{"formula": "Ni4V3Si4", "sg": "Immm", "case": "Si-site Ge (Ge_Si) (8-fold site), substitution level 1/12", "xc": "GGA-PBEsol", "density of states within about 0.4 eV of the Fermi level [states/eV per atom]": 0.864, "spin polarisation near the Fermi level [%]": 2.76, "largest spin moment on one atom [μB]": 0.194}
{"formula": "ScSe", "sg": "P6_3/mmc", "case": "neutral missing Sc atom (VSc), periodic cell with 32 atoms", "xc": "GGA-PBEsol", "density of states within about 0.4 eV of the Fermi level [states/eV per atom]": 0.448}
{"formula": "Ni3Pd2Co3", "sg": "P3m1", "case": "Ni-site Ag (AgNi) (site 3 of 3), with 8.33% silver", "xc": "HISS", "remark": "doubtful: the cells may be in different spin or electronic states, so their differences needn't come from the stated change", "density of states within about 0.4 eV of the Fermi level [states/eV per atom]": 0.260, "spin polarisation near the Fermi level [%]": -36.31, "net spin moment of the cell [μB]": 36.97, "largest spin moment on one atom [μB]": 2.326}
{"formula": "ZnC", "sg": "P63/mmc", "case": "Ga substituting for Zn, 6.25% Ga", "xc": "r2SCAN+D3(BJ)", "density of states within about 0.4 eV of the Fermi level [states/eV per atom]": 0.132}
{"formula": "TiHf7C6N2", "sg": "Cm", "case": "N-site P (PN) (site 2 of 2), substitution level 1/4", "xc": "HSE", "density of states within about 0.4 eV of the Fermi level [states/eV per atom]": 0.117}
{"formula": "cubic NiSrO3", "case": "neutral missing Sr atom (VSr), periodic cell with 40 atoms", "xc": "HSE", "remark": "doubtful", "density of states within about 0.4 eV of the Fermi level [states/eV per atom]": 0.278, "spin polarisation near the Fermi level [%]": -99.95, "net spin moment of the cell [μB]": 2, "largest spin moment on one atom [μB]": 1.008}
{"formula": "Ru2TaHf3", "sg": "P4/mmm", "case": "neutral Ru antisite on the Ta site (RuTa), periodic cell with 24 atoms", "xc": "vdW-DF2", "density of states within about 0.4 eV of the Fermi level [states/eV per atom]": 0.643}
{"formula": "Y2InGaAl4", "sg": "P4/mmm", "xc": "DFT-LDA", "density of states within about 0.4 eV of the Fermi level [states/eV per atom]": 0.353}
{"formula": "Ga6Cu6Zr", "sg": "C2/m", "xc": "BEEF-vdW", "density of states within about 0.4 eV of the Fermi level [states/eV per atom]": 0.262}
{"formula": "AuPtCa2", "sg": "Fm-3m", "case": "Ca-site Zr (ZrCa), substitution level 1/16", "xc": "r²SCAN", "density of states within about 0.4 eV of the Fermi level [states/eV per atom]": 0.466}
{"formula": "FeNiAs", "sg": "P31m", "case": "neutral Fe vacancy, 27-atom cell", "xc": "GGA-PBEsol", "remark": "not the ground state", "density of states within about 0.4 eV of the Fermi level [states/eV per atom]": 0.795, "spin polarisation near the Fermi level [%]": -45.15, "net spin moment of the cell [μB]": 11.4, "largest spin moment on one atom [μB]": 1.846}
{"formula": "RuIr3Si2", "sg": "Pmc21", "xc": "rev-vdW-DF2", "density of states within about 0.4 eV of the Fermi level [states/eV per atom]": 0.524}
{"formula": "ZrIrIn5", "sg": "P4/mmm", "case": "neutral In vacancy (12-fold site), 28-atom cell", "xc": "r²SCAN", "density of states within about 0.4 eV of the Fermi level [states/eV per atom]": 0.371}
{"formula": "Ta2Se", "sg": "P4/nmm", "case": "Ta-site Sb (SbTa) (13-fold site), with 12.5% antimony", "xc": "r2SCAN+D3(BJ)", "remark": "doubtful: the average over energy may be far from the value at the Fermi level itself, and can even change the other way", "density of states within about 0.4 eV of the Fermi level [states/eV per atom]": 0.486}
{"formula": "PtCrMo2N", "sg": "P4/mmm", "case": "neutral Mo antisite on the Pt site (MoPt), periodic cell with 30 atoms", "xc": "SOGGA11", "density of states within about 0.4 eV of the Fermi level [states/eV per atom]": 0.915, "spin polarisation near the Fermi level [%]": 2.31, "net spin moment of the cell [μB]": 5.782, "largest spin moment on one atom [μB]": 1.731}
{"formula": "AuRu2La5", "sg": "Fmmm", "case": "neutral missing Au atom (VAu), periodic cell with 32 atoms", "xc": "WC", "density of states within about 0.4 eV of the Fermi level [states/eV per atom]": 0.940}
{"formula": "A15 V3Au", "sg": "Pm-3n", "xc": "AM05", "density of states within about 0.4 eV of the Fermi level [states/eV per atom]": 1.421}
{"formula": "Al5InSrBa4", "sg": "P-6m2", "case": "Ba-site Y (YBa) (14-fold site), substitution level 1/12", "xc": "optB88-vdW", "density of states within about 0.4 eV of the Fermi level [states/eV per atom]": 0.643}
{"formula": "Al2HfSr3O9", "sg": "P-3m1", "case": "neutral missing O atom (VO) (next to 1 Al and 1 Hf), periodic cell with 45 atoms", "xc": "BEEF-vdW", "density of states within about 0.4 eV of the Fermi level [states/eV per atom]": 0.455}
{"formula": "ZrPtSe2Te2", "sg": "P-3m1", "xc": "HSE", "density of states within about 0.4 eV of the Fermi level [states/eV per atom]": 0.207}
{"formula": "CuAgS6", "sg": "P-1", "xc": "DFT-LDA", "density of states within about 0.4 eV of the Fermi level [states/eV per atom]": 0.296}
{"formula": "Au2Ni2La3", "sg": "P-1", "xc": "HSE", "density of states within about 0.4 eV of the Fermi level [states/eV per atom]": 0.576}
{"formula": "PdSr2 (001) surface", "sg": "Pnma", "case": "thickness t = 19.3 Å", "xc": "r²SCAN", "density of states within about 0.4 eV of the Fermi level [states/eV per atom]": 0.540}
{"formula": "SnTi17", "sg": "Cmme", "case": "two widely spaced dopants", "xc": "HSEsol", "density of states within about 0.4 eV of the Fermi level [states/eV per atom]": 0.646}
{"formula": "SrMg2Rh", "sg": "Cmcm", "case": "Ca substituting for Mg, 1 in 16", "xc": "SG4", "density of states within about 0.4 eV of the Fermi level [states/eV per atom]": 0.523}
{"formula": "BiSc4Se3", "sg": "Pmmm", "case": "neutral Sc antisite on the Bi site (ScBi), periodic cell with 32 atoms", "xc": "BEEF-vdW", "density of states within about 0.4 eV of the Fermi level [states/eV per atom]": 0.719}
{"formula": "Zn3Zr4Hf", "sg": "P4/mmm", "case": "Zr-site Lu (LuZr) (next to 4 Hf, 4 Zn and 4 Zr), substitution level 1/16", "xc": "GGA-PBEsol", "density of states within about 0.4 eV of the Fermi level [states/eV per atom]": 0.832}
{"formula": "Hf5Si3", "sg": "P6_3/mcm", "case": "Hf-site Sc (ScHf) (15-fold site), with 10% scandium", "xc": "r2SCAN-L", "density of states within about 0.4 eV of the Fermi level [states/eV per atom]": 0.486}
{"formula": "AgCsCl3", "sg": "I4/mmm", "xc": "r2SCAN+SOC", "remark": "doubtful", "density of states within about 0.4 eV of the Fermi level [states/eV per atom]": 0.228}
{"formula": "Ti7As2S2", "sg": "Imm2", "xc": "r2SCAN+SOC", "density of states within about 0.4 eV of the Fermi level [states/eV per atom]": 0.619}
{"formula": "CoV2", "sg": "I4/mcm", "xc": "r²SCAN", "density of states within about 0.4 eV of the Fermi level [states/eV per atom]": 1.094}
{"formula": "In3Au4Sb3", "sg": "P3m1", "xc": "vdW-DF", "density of states within about 0.4 eV of the Fermi level [states/eV per atom]": 0.360}